{"compound": "orthorhombic Ca₃AsN", "method": "GW (G0W0@r2SCAN)", "computed Eg [eV]": 2.12}
{"compound": "Mg₅GaSn", "space_group": "P4/mmm", "method": "r2SCAN meta-GGA", "ħω_p [eV]": 4.63, "Fermi-surface rms average of vF [×10⁵ m/s]": 8.23, "electrical resistivity times electron MFP [×10⁻¹⁶ Ω m²]": 20.1, "smallest principal plasma frequency [eV]": 4.51, "Drude plasma energy (maximum over directions) [eV]": 4.69, "resistivity × MFP along the best axis [×10⁻¹⁶ Ω m²]": 19.3}
{"compound": "TmRuGe", "space_group": "Pnma", "method": "r2SCAN meta-GGA", "zz component of the Ru electric-field-gradient tensor in its principal axis system [×10²¹ V/m²]": 5.52, "Ru-site field-gradient asymmetry parameter": 0.26, "modulus of the ruthenium nuclear quadrupole coupling e²Qq/h [MHz]": 61.4, "maximum ruthenium nuclear quadrupole resonance (NQR) frequency [MHz]": 18.2, "zz component of the Ge electric-field-gradient tensor in its principal axis system [×10²¹ V/m²]": 5.92, "Ge-site field-gradient asymmetry parameter": 0.07}
{"compound": "Zr₃Ni", "space_group": "Pnma", "method": "r2SCAN meta-GGA", "real part of the relative permittivity at 633 nm": -1.5, "imaginary part of the dielectric function at 633 nm": 24}